Formula & System & Theory & Remark & Infrared intensity (per cell, field normal to the surface) [km/mol] \\
\hline
amorphous SiO$_2$ with a surface OH density of 4.1 nm⁻² & band of the antisymmetric C-H stretch of CH2 bonded to C and N (2 modes per cell) at the reacting site after the step O-H* + SiMe3(NEt2) → O-SiMe2(NEt2)* + CH4, 1.5 nm² supercell & GGA-PBEsol & not checked against measurements; one small patch, and a learned potential made the glass; the product may have lower forms & 3.1 \\